DFT results

MgHgBeS$_3$ (space group Imm2) (-4.5% (001) biaxial strain) was studied in HSEsol+SOC, where its calculated band gap equals 2.52 eV.
Within r2SCAN+rVV10, ScZr$_4$ (space group I4/m) is found to have a density of states within about 0.4 eV of the Fermi level of 1.360 states/eV per atom.